r2SCAN+SOC gives PbGe5SiC (Pmm2) (remark: doubtful: it includes the strain energy of another functional's geometry) a formation energy of 0.37 eV per atom.
DFT (PBEsol) predicts that the Y-Fe-Ga compound Y2Fe2Ga (Immm) has a formation energy of -0.23 eV per atom.
optB88-vdW gives the Sc-Ti-Mn compound ScTiMn4 (F-43m) a formation energy of -0.25 eV per atom.
DFT (PBEsol) predicts that the lead hafnium selenide Pb2HfSe4 (I4/mmm) has a formation energy of -0.62 eV per atom.